{"formula": "FeV2", "sg": "P-3m1, no. 164", "xc": "WC", "theoretical band gap [eV]": 0.00}